First-principles data

When Cu_Hf in m-HfO₂ (net magnetization 1 μB (q = -2), 0 μB (q = -3)) is calculated with HISS (remark: the host also self-traps holes; such values missed their lab check), the emission width at 0 K (hole capture at charge -3) is 0.53 eV.